Computed values

MgB2C2 (Pnnm), at 20 GPa by DFT (PBEsol) → minimum optical phonon frequency ω_min at the Γ point (imaginary modes negative) 186.1 cm-1, mean κ_lat (T = 300 K) 68.70 W m⁻¹ K⁻¹, direction-averaged lattice contribution to the thermal conductivity at 300 K with every element isotopically pure 78.31 W m⁻¹ K⁻¹
Ca2In4SiGe3 (Cm) by DFT (PBEsol) → B0 51 GPa
Al3BN4 (P-43m), at 3 GPa by r2SCAN meta-GGA → volume 9 Å³ per atom
Zr2AuB2 (Cmmm) by DFT (PBEsol) → minimum optical phonon frequency ω_min at the Γ point (imaginary modes negative) 100.5 cm-1, dimensionless electron–phonon coupling λel-ph 0.639, average distance an electron travels between collisions at 300 K 5.048 nm
CsRbAl2S4 (C2) by HSE06+BSE → n at 589 nm including e–h interaction 2.057
D019 Sc3In by DFT (PBEsol) → formation energy per atom -0.3 eV per atom
KAuCl2 (C2/m) by HSE06 hybrid DFT → theoretical band-gap energy 5.0 eV
Al3TaO7 (C2221) by EV93 → average electron effective mass 1.08 m_0
Ga6P2AsSb3 (P3m1) by r2SCAN meta-GGA → minimum optical phonon frequency ω_min at the Γ point (imaginary modes negative) 34.83 cm-1
Hf3SeS5 (R3) by rVV10 → direction-averaged hole mass mh (harmonic mean) 0.681 m_0
Ba2CaPbSe4 (P2/m) by r2SCAN meta-GGA (remark: doubtful) → average electron effective mass 0.46 m_0
HfZr2RuN4 (I4/mmm) by HSE06 hybrid DFT (remark: doubtful: it includes the strain energy of another functional's geometry) → formation energy per atom -1.3 eV per atom
L12 TiPd3 by EAM (force field) (remark: without LO-TO splitting) → highest optical phonon frequency at Γ 249 cm-1
Li4Ta3NbO12 (Im-3m) by SevenNet-0 (machine-learned potential) → B0 195 GPa
MgCd3Hg2Te6 (P3m1), +3.6% uniaxial strain along [1-100], other dimensions held by r2SCAN meta-GGA → theoretical min. direct gap 0.344 eV
Ag2TiS3 (Cc) by DFT (PBEsol) → polycrystalline transverse sound velocity 1.402 km s⁻¹, elastic Debye temperature θD 169.7 K
NiGe (P4/nmm), -4.5% biaxial strain in the (110) plane by HISS → electronic density of states near the Fermi level (within about 0.2 eV) 0.219 states/eV per atom, mean magnitude of the group velocity on the Fermi surface 8.241 10⁵ m/s, energy relative to the unstrained structure 77.02 meV atom⁻¹, ⟨σ∥⟩ (tension positive) -24.50 GPa
Y6Pd2LiZn3 (I4mm), on the lattice of Y6Pd2LiAg3 by r2SCAN meta-GGA → electronic density of states near the Fermi level (within about 0.4 eV) 0.676 states/eV per atom
Ti3NbSi2 (Cmmm) by SCAN (remark: doubtful: it includes the strain energy of another functional's geometry) → formation energy per atom -0.6 eV per atom
Mg2ScPd3 (P4/mmm), -1.5% uniaxial strain along [110] by r2SCAN+SOC → electronic density of states near the Fermi level (within about 0.2 eV) 0.435 states/eV per atom, uniaxial stress σ (positive in tension) -1.356 GPa
ordered Ta1.5Nb0.5Mo (P4/mmm) by HSE12s → theoretical band-gap energy 0.0 eV
CsLiCdO2 (C2/m) by r2SCAN+rVV10 → volume 17 Å³ per atom
MgZnCdSe3 (P21) by r2SCAN meta-GGA → polycrystalline longitudinal elastic wave velocity vl 4.143 km s⁻¹, polycrystalline transverse sound velocity 2.034 km s⁻¹, elastic Debye temperature θD 230.0 K
MgAlGaSnAs4 (I-4), at 3 GPa by HISS → volume 24 Å³ per atom